DFT results

Calculations on Ru3Co [Imm2] with WC yield a density of states within about 0.2 eV of the Fermi level of 1.101 states/eV per atom, a mean Fermi velocity of 3.768 10⁵ m/s, a spin polarisation near the Fermi level of 5.87 % and a largest spin moment on one atom of 0.407 μB.
With PBE, we obtain for Ir2CoNi5Si8 [Pm] a shortest distance from Co to its first shell of neighbours of 2.262 Å and a longest distance from Co to its first shell of neighbours of 2.857 Å.
With PBEsol, we obtain for BiRuTi2O6 [R3] a formation energy of -2.00 eV/atom.
With r2SCAN+D4, we obtain for In3GaSe4 [P3m1] (uniaxially strained by +1.5% along [1-100]) a theoretical band gap of 0.63 eV.
With PBE, we obtain for YGaTl [P-62m] a formation energy of -0.36 eV/atom.
Calculations on ZrNb2N3 [I4/mmm] with optB88-vdW yield a density of states within about 0.2 eV of the Fermi level of 0.414 states/eV per atom.
Calculations on SnSiC2 [P3m1] with MACE-MPA-0 (machine-learned potential) yield a bulk modulus of 161 GPa.
Calculations on Cd3ZnSe4 [P3m1] (ε_biax = -2.25% in the (0001) plane) with MACE-MPA-0 (machine-learned potential) yield a volume of 27.7 Å³/atom.